At the MACE-MPA-0 (machine-learned potential) level, Mo2RuAl3 (space group P63/mmc) shows a lowest ω_opt(Γ) (< 0 if imaginary) of 81.37 cm-1.

According to HISS, In2Ag2TeSe3 (space group C2, #5) has an average volume per atom of 29.3 A^3/atom.

According to GGA-PBEsol, InB4P5 (space group R3m, #160) (remark: without LO-TO splitting) has a highest-frequency Γ mode without LO–TO splitting of 799 cm-1.

At the GGA-PBEsol level, Ga5B3Sb8 (space group R3m) shows a theoretical E_g of 0.00 eV.